First-principles data

Tl2C2O4 (P21/c) | r²SCAN | bulk-to-shear modulus ratio 2.48 | speed of sound (longitudinal) 2.09 km/s | transverse wave speed cT 1.07 km/s | average acoustic velocity 1.20 km/s | Debye temperature 141 K | κ_min 0.37 W/mK
RhGaS₃ (Pnma) | r²SCAN | bulk-to-shear modulus ratio 1.92 | speed of sound (longitudinal) 4.25 km/s | transverse wave speed cT 2.36 km/s | average acoustic velocity 2.62 km/s | Debye temperature 284 K | κ_min 0.66 W/mK
Sc3PdGa2AlGe2 (Amm2) | r²SCAN (remark: metallic, and in good metals electrons carry most of the heat) | bulk-to-shear modulus ratio 1.78 | speed of sound (longitudinal) 5.59 km/s | transverse wave speed cT 3.17 km/s | average acoustic velocity 3.53 km/s | Debye temperature 405 K | κ_min 0.99 W/mK
FeMoSc (Imma) | r²SCAN (remark: metallic, and in good metals electrons carry most of the heat) | bulk-to-shear modulus ratio 2.36 | speed of sound (longitudinal) 5.53 km/s | transverse wave speed cT 2.88 km/s | average acoustic velocity 3.22 km/s | Debye temperature 377 K | κ_min 0.97 W/mK
Sn₂MnLa₆S₁₄ (P3) | r²SCAN | bulk-to-shear modulus ratio 2.10 | speed of sound (longitudinal) 4.56 km/s | transverse wave speed cT 2.46 km/s | average acoustic velocity 2.75 km/s | Debye temperature 282 K | κ_min 0.63 W/mK
Ca4Ag3Zn (Pmm2) | r²SCAN (remark: metallic, and in good metals electrons carry most of the heat) | bulk-to-shear modulus ratio 2.25 | speed of sound (longitudinal) 3.72 km/s | transverse wave speed cT 1.97 km/s | average acoustic velocity 2.20 km/s | Debye temperature 219 K | κ_min 0.48 W/mK
PtCoFe (I4mm) | r²SCAN (remark: metallic, and in good metals electrons carry most of the heat) | bulk-to-shear modulus ratio 2.68 | speed of sound (longitudinal) 4.89 km/s | transverse wave speed cT 2.44 km/s | average acoustic velocity 2.74 km/s | Debye temperature 347 K | κ_min 0.99 W/mK
Ba10Cu5O17 (P-1) | r²SCAN | bulk-to-shear modulus ratio 2.24 | speed of sound (longitudinal) 4.66 km/s | transverse wave speed cT 2.47 km/s | average acoustic velocity 2.76 km/s | Debye temperature 324 K | κ_min 0.83 W/mK